{"compound": "BaSi2O2N2", "space_group": "Pbcn", "method": "r²SCAN+U, at the ground state's structure", "estimated E_C − E_5d(Ce³⁺) [eV]": 0.80}
{"compound": "hexagonal Zr2GaN", "space_group": "P6_3/mmc, #194", "system": "P as a dilute alloying solute", "method": "r²SCAN", "enthalpy of solution of P substituting for N [eV]": -1.18, "enthalpy of solution of P substituting for N at the solubility limit [eV]": 1.36, "volume change per P atom substituting for N [Å3]": 13.9}
{"compound": "tetragonal RbTlS4(111) surface", "space_group": "P4/nbm, #125", "method": "r²SCAN+rVV10", "surface formation energy [J/m²]": 0.3}
{"compound": "rhombohedral InNbO3", "space_group": "R3m, #160", "method": "r²SCAN", "ΔH_f [eV atom⁻¹]": -2.2}
{"compound": "Heusler ScNi2Al", "system": "compare: mixture", "method": "PBEsol", "V_PBEsol [A^3/atom]": 13.37, "PBEsol formation energy [eV atom⁻¹]": -0.637}
{"compound": "orthorhombic K2ZnSiO4", "space_group": "Pca2_1, #29", "method": "r²SCAN", "ε_STH − ε_VBM [eV]": 1.82, "stabilisation energy of the self-trapped hole relative to the delocalised hole [eV]": 0.65}
{"compound": "monoclinic V(SH)S", "space_group": "P2_1/m, #11", "method": "r²SCAN", "remark": "the magnetic order is undecided", "maximum atomic magnetic moment μ_max [μ_B]": 1.71, "magnetization [T]": 0.00, "magnetic energy difference ΔE = E_other − E_FM (lowest-energy other order) [meV per magnetic atom]": -1}
{"compound": "rhombohedral PdZrF6", "space_group": "R-3, #148", "method": "r²SCAN+rVV10", "ΔH_f [eV atom⁻¹]": -3.0}